Simulation summary

gaseous RhS⁻, triplet, anion of: rhodium monosulfide by ωB97X-D3(BJ) → interatomic distance d(Rh-S) 2.093 Å